[optB88-vdW//rev-vdW-DF2] the reaction MoCl4(g) + 2 CH3OH(g) → Mo(s) + 2 HCHO(g) + 4 HCl(g) (remark: this method missed its lab check, putting depositions too far uphill): ΔEel for the reaction = 3.02 eV, Gibbs free energy of reaction at 200 °C and 1 bar partial pressure of each gas = 0.74 eV, Gibbs free energy of reaction at 300 °C and 1 bar partial pressure of each gas = 0.37 eV, Gibbs free energy of reaction at 400 °C and 1 bar partial pressure of each gas = 0.00 eV